Calculated properties

crystal & system & theory & remark & result \\
\hline
amorphous Al2O3 film surface with an areal OH density of 7.2/nm² & reaction PhCOOH → C7H5O2* + H* (by O-H scission; PhCOOH = benzoic acid), A = 1.11 nm² per cell & optB88-vdW//r2SCAN+rVV10 & r2SCAN+rVV10 missed its lab check on barriers; includes a surface proton's move; one patch of a glass that a learned potential made; other bonds change too; the slab has a lower form & ΔE‡ (from the adsorbed state) 0.33 eV \\
amorphous SiOCN with 11% H (modelled as Si40O40N18C10H14) & reaction Si-N + NH3 → Si-NH2 + H-N of one molecule with one Si-N bond, at one 1.8 Å bond picked for a low transition state, with the attacked Si bonded to 1 O, 2 N and 1 C, and the leaving N to 3 Si at angles of 111° and 131° to the bond & r2SCAN on r2SCAN+rVV10 geometries & barely checked against measurements; the glass is a bond-switching model; other bonds change too; probably about 0.2 eV too low, to judge by coupled cluster on molecules; includes the molecule's move from another atom, where it may react more easily & energy barrier relative to the most stable pre-reaction complex at the bond 0.71 eV \\
methyl-functionalized amorphous SiO2 (model of SiOCH) with 2.8 Si-CH3/nm² and 1.4 OH/nm² & reaction Si(nBu)(OH)3 → C4H11O3Si* + H* (by O-H scission, opening one of the surface's Si-O bonds; Si(nBu)(OH)3 = butyltrihydroxysilane), A = 1.45 nm² per cell & HSE06-D3(BJ)//r2SCAN+rVV10 & r2SCAN+rVV10 missed its lab check on barriers; one patch of a glass that a learned potential made; the slab may have a lower form & ΔE‡ (from the adsorbed state) 0.88 eV; transition-state energy referenced to the reactants at infinite separation -0.36 eV \\
β-Si3N4(0001) with surface group densities of 6.0 nm⁻² for NH2 and 6.0 nm⁻² for NH & etch step (*N)2(*NH)SnF + HF(g) → (*N)2SnF2···*NH2 (HF adding across the Sn-N back bond (to *NH); Sn in place of the reacting Si atom), simulation cell of 1.50 nm² & HSE06-D3(BJ)//r2SCAN+rVV10 with a CCSD(T) cluster correction & r2SCAN+rVV10 missed its lab check on barriers; the saddle may be that of another motion & intrinsic activation barrier (referenced to the adsorbed reactants) 0.83 eV; ΔE‡ measured from the separated reactants 0.11 eV; backward barrier 1.13 eV \\
Cu(100) with 1.0×10¹⁴ Cl/cm² on its terrace & etch step *CuCl + *Cl → CuCl2(g) (the Cu is an adatom, and takes Cl from the terrace), surface area of 1.01 nm² per cell & RPBE//r2SCAN+rVV10 & not checked against measurements; a higher saddle may lie on the way & activation energy 0.15 eV; activation energy of the reverse reaction, measured from the adsorbed products 0.29 eV \\
hydroxylated anatase TiO2(001) with 4.7×10¹⁴ cm⁻² terminal OH groups & reaction O-H* + TiCl4 → O-TiCl3* + HCl (first ligand exchange), A = 1.28 nm² per surface cell & ωB97M-V//r2SCAN+rVV10 & r2SCAN+rVV10 missed its lab check on barriers; a more strongly bound state lies off this path; other bonds change too & transition-state energy relative to the adsorbed state 0.31 eV; ΔE‡_overall, largest rise from any state to a subsequent one, desorption step included 0.55 eV \\
hydroxylated monoclinic ZrO2(-111), with 4.5 bridging OH per nm², carrying the product of O-H* + MoO2Cl2 → O-MoO2Cl* + HCl & reaction MoO2Cl* + H2 → MoHOCl(OH)*, A = 1.33 nm² per cell & optB88-vdW//r2SCAN+rVV10 & not checked against measurements; the precursor's own reaction is doubtful & ΔE‡ (from the adsorbed state) 1.78 eV; transition-state energy referenced to the reactants at infinite separation 1.60 eV; ΔE, separated reactants → adsorbed products 0.53 eV \\
H/Si(001)-(2×1), H-covered everywhere but the reaction site & reaction P(SiH3)3(g) → P(SiH3)2* + SiH3* (dissociative adsorption) at the two atoms of one dimer (bare Si and bare Si), A = 2.36 nm² per surface cell & rev-vdW-DF2//r2SCAN+rVV10 & r2SCAN+rVV10 missed its lab check on barriers & transition-state energy relative to the adsorbed state 0.29 eV; apparent barrier referenced to separated reactants -1.09 eV; reverse activation barrier E_a(rev) 1.43 eV \\
H-covered 2×2 AlN(0001) with adsorbed N adatoms & reaction AlCl3(g) + H* → AlCl2* + HCl(g) (exchange with a surface group; the molecule's Cl atom bonds to the surface group's H atom, and the rest of the molecule stays on the surface) at a surface N adatom, A = 1.00 nm² per surface cell & r2SCAN+rVV10 & not checked against measurements; no saddle was found & transition-state energy relative to the adsorbed state 2.07 eV \\
clean Si(001)-(2×1) surface with a nearby Ge atom in the nearest equivalent top site without a bond to the reaction site & reaction GeH4(g) → GeH3* + H* (dissociative adsorption) at the two atoms of one dimer (bare Si and bare Si), A = 2.36 nm² per surface cell & HSE06-D3(BJ)//r2SCAN+rVV10 & r2SCAN+rVV10 missed its lab check on barriers & transition-state energy relative to the adsorbed state 0.47 eV; apparent barrier referenced to separated reactants -0.18 eV; reverse activation barrier E_a(rev) 2.25 eV; maximum uphill energy along the reaction pathway, from any state to any later one 0.47 eV \\
4H-SiC (11-20) surface with the remaining sites H-covered & reaction PH3(g) → PH2* + H* (dissociative adsorption; PH2 goes to the Si atom and H to the C atom) at two bonded surface atoms (bare Si and bare C), A = 1.07 nm² per surface cell & ωB97M-V//r2SCAN+rVV10 & r2SCAN+rVV10 missed its lab check on barriers & transition-state energy relative to the adsorbed state 0.73 eV; apparent barrier referenced to separated reactants -0.13 eV; reverse activation barrier E_a(rev) 2.98 eV \\
bare ruthenium(0001) & reaction BuSH → C4H9S* + H* (by C-H scission; BuSH = butanethiol), A = 1.01 nm² per cell & rev-vdW-DF2//r2SCAN+rVV10 & r2SCAN+rVV10 missed its lab check on barriers & ΔE‡ (from the adsorbed state) 0.50 eV; transition-state energy referenced to the reactants at infinite separation -1.27 eV \\
amorphous Ta2O5 with 4.7 OH per nm² & reaction RuCpEt(CO)2 → Ru(C5H5)Et(CO)* + CO (RuCpEt(CO)2 = dicarbonyl(cyclopentadienyl)(ethyl)ruthenium), 1.27 nm² cell & ωB97M-V//r2SCAN+rVV10 & r2SCAN+rVV10 missed its lab check on barriers; one patch of a glass that a learned potential made; the saddle may be that of another motion; the slab has a lower form & ΔE‡ (from the adsorbed state) 1.81 eV; transition-state energy referenced to the reactants at infinite separation 0.61 eV \\
Si0.75Ge0.25(001)-2×1:H & reaction H* + H* → H2(g) (recombinative desorption) at neighbouring atoms of two dimers in one row (Si-H and Si-H), A = 2.41 nm² per surface cell & HSE06-D3(BJ)//r2SCAN+rVV10 & r2SCAN+rVV10 missed its lab check on barriers; one random arrangement of the alloy & activation energy 2.32 eV; reverse reaction barrier relative to the adsorbed product state 0.05 eV; ΔE‡_overall, largest rise from any state to a subsequent one, desorption step included 2.35 eV \\
hydrogenated amorphous silicon, with 10% H (modelled as H12Si108) & reaction Si-Si + HF → Si-F + H-Si of one molecule with one Si-Si bond, at one 2.36 Å bond picked as typical, with the attacked Si bonded to 4 Si, and the leaving Si to 4 Si at angles of 88°, 102° and 111° to the bond & rev-vdW-DF2 on r2SCAN+rVV10 geometries & barely checked against measurements; a learned potential made the glass; probably about 0.2 eV too low, to judge by coupled cluster on molecules; the highest of 2 saddles & energy barrier relative to the most stable pre-reaction complex at the bond 0.82 eV \\
hydrogenated amorphous SiCN with 39 atomic percent hydrogen (simulated as Si36N22C28H54) & reaction Si-CH3 + NH3 → Si-NH2 + CH4 of one molecule with one Si-CH3 bond, arithmetic mean across 3 typical bonds & rev-vdW-DF2 on r2SCAN+rVV10 geometries & barely checked against measurements; the glass is a bond-switching model; probably about 0.2 eV too low, to judge by coupled cluster on molecules; at some sites it includes the molecule's move from another atom, where it may react more easily & energy barrier relative to the most stable pre-reaction complex at the bond 1.21 eV \\
organosilicate glass (SiCOH) with one methyl group to each Si (modelled as Si22C22O33H66) & reaction Si-O + HBr → Si-Br + H-O of one molecule with one Si-O bond, at the bond with the lowest transition state found & r2SCAN on r2SCAN+rVV10 geometries & barely checked against measurements; the glass is a bond-switching model; probably about 0.2 eV too low, to judge by coupled cluster on molecules & energy barrier relative to the most stable pre-reaction complex at the bond 1.27 eV \\
amorphous MoO3, OH coverage 4.1 nm⁻² (native MoOx model) & reaction C6H6N* + H* → aniline at a full inhibitor layer of aniline (bound by aniline + OH* → C6H6N* + H2O; 2.7 per nm²), A = 1.46 nm² per cell & HSE06-D3(BJ)//r2SCAN+rVV10 & r2SCAN+rVV10 missed its lab check on layers' densities and losses; from a constrained structure, not a true saddle; one patch of a glass that a learned potential made & activation barrier 0.93 eV \\
hydroxylated MgO(111) (bridging OH coverage 13.1 nm⁻²) & reaction OH* + aniline → NHPh* + H2O (surface group's replacement), A = 0.91 nm² per surface cell & ωB97M-V//r2SCAN+rVV10 & not checked against measurements; a lower path may exist; the product isn't quite the equation's & transition-state energy relative to the adsorbed state 2.78 eV; apparent barrier referenced to separated reactants 2.19 eV; reverse reaction barrier relative to the adsorbed product state 0.16 eV \\
amorphous Al3O3N & reaction Al-N + H2O → Al-OH + H-N of one molecule with one Al-N bond, at the bond with the lowest transition state found & r2SCAN on r2SCAN+rVV10 geometries & barely checked against measurements; a learned potential made the glass; probably about 0.2 eV too low, to judge by coupled cluster on molecules; the search is unsure in glasses with a metal; the molecule may have easier ways to react & energy barrier relative to the most stable pre-reaction complex at the bond 0.47 eV \\
clean InAs(001) with the c(4×4)β reconstruction & reaction 2 As (top layer) → As2(g) + a dimer vacancy (desorption of a group V dimer) at the two atoms of one dimer (bare As and bare As), at the center dimer of a dimer block, 1.48 nm² supercell & HSE06-D3(BJ)//r2SCAN+rVV10 & not checked against measurements; for the first to leave a perfect terrace; no saddle was found & activation energy 4.20 eV \\
α-AlF3(01-12) with an added AlF3 monomer & ligand transfer F* + AlCl(CH3)2 → CH3* + AlFCl(CH3), which hands CH3 to the added Al atom (originally bonded to 5 F), surface area of 1.92 nm² per cell & r2SCAN+rVV10 & this method missed its lab check on barriers; a higher saddle may lie on the way; the barrier may be largely the molecule's release from another site & ΔE‡ relative to the adsorbed state 1.92 eV; energy of the TS referenced to the separated reactants -0.35 eV; activation energy of the reverse reaction, measured from the adsorbed products 0.12 eV; max_(i<j) (E_j − E_i) along the reaction path, including desorption 2.12 eV \\
clean (100) surface of TiN & reaction SiH3(NSi2H6) → SiH3* + NSi2H6*, A = 1.16 nm² per cell & r2SCAN+rVV10 & this method missed its lab check on barriers; from a constrained structure, not a true saddle & ΔE‡ (from the adsorbed state) 0.04 eV; transition-state energy referenced to the reactants at infinite separation -1.86 eV \\
amorphous HfO2 film surface with an areal OH density of 6.7/nm² & reaction Si(nBu)(OH)3 → Si(nBu)(OH)2* + OH* (Si(nBu)(OH)3 = butyltrihydroxysilane), A = 1.19 nm² per cell & optB88-vdW//r2SCAN+rVV10 & r2SCAN+rVV10 missed its lab check on barriers; one patch of a glass that a learned potential made; other bonds change too & ΔE‡ (from the adsorbed state) 0.82 eV; transition-state energy referenced to the reactants at infinite separation -1.10 eV \\
HfF4(100) slab & ligand transfer F* + SiHCl(CH3)2 → Cl* + SiHF(CH3)2, which hands Cl to a top Hf atom (originally bonded to 6 F), surface area of 1.52 nm² per cell & rev-vdW-DF2//r2SCAN+rVV10 & r2SCAN+rVV10 missed its lab check on barriers & ΔE‡ relative to the adsorbed state 0.80 eV; energy of the TS referenced to the separated reactants 0.00 eV; activation energy of the reverse reaction, measured from the adsorbed products 0.77 eV; max_(i<j) (E_j − E_i) along the reaction path, including desorption 0.80 eV \\
Ta(110) with 3.3×10¹⁴ Cl/cm² on its terrace & etch step *TaCl3 + *Cl → TaCl4(g) (the Ta is an adatom, and takes Cl from the terrace), surface area of 1.23 nm² per cell & RPBE//r2SCAN+rVV10 & not checked against measurements; a structure isn't fully relaxed; its electronic state is in doubt & activation energy 0.75 eV; reverse activation energy from an intermediate 0.05 eV \\
otherwise uncovered (110) surface of GaAs & reaction H* + H* → H2(g) (recombinative desorption) at two top atoms that surface each other across a trough (Ga-H and As-H), A = 1.35 nm² per surface cell & rev-vdW-DF2//r2SCAN+rVV10 & r2SCAN+rVV10 missed its lab check on barriers & activation energy 0.54 eV; reverse reaction barrier relative to the adsorbed product state 0.92 eV \\
clean (001) surface of C54-TiSi2 & reaction Si(nPr)(OMe)3 → Si(nPr)(OMe)2* + OMe* (Si(nPr)(OMe)3 = trimethoxy(propyl)silane), A = 1.57 nm² per cell & rev-vdW-DF2//r2SCAN+rVV10 & r2SCAN+rVV10 missed its lab check on barriers; a lower, reacted state exists; includes a rearrangement of the surface; the slab has a lower form & ΔE‡ (from the adsorbed state) -0.04 eV \\
otherwise H-terminated Ge(110) & reaction Si3H8(g) → SiH(SiH3)2* + H* (dissociative adsorption) at two bonded surface atoms (bare Ge and bare Ge), A = 1.36 nm² per surface cell & rev-vdW-DF2//r2SCAN+rVV10 & r2SCAN+rVV10 missed its lab check on barriers & transition-state energy relative to the adsorbed state 0.79 eV; apparent barrier referenced to separated reactants 0.31 eV; reverse activation barrier E_a(rev) 1.73 eV; maximum uphill energy along the reaction pathway, from any state to any later one 0.79 eV \\
hydroxylated wurtzite ZnO(0001) surface with a bridging OH density of 5.6 nm⁻² & reaction O-H* + Sn(iPr)(NMe2)3 → O-Sn(iPr)(NMe2)2* + HNMe2 (first ligand exchange), A = 1.08 nm² per surface cell & HSE06-D3(BJ)//r2SCAN+rVV10 & r2SCAN+rVV10 missed its lab check on barriers; the polar slab has an unscreened field & transition-state energy relative to the adsorbed state 0.18 eV; apparent barrier referenced to separated reactants -1.95 eV; reverse reaction barrier relative to the adsorbed product state 0.41 eV; ΔE‡_overall, largest rise from any state to a subsequent one, desorption step included 0.60 eV \\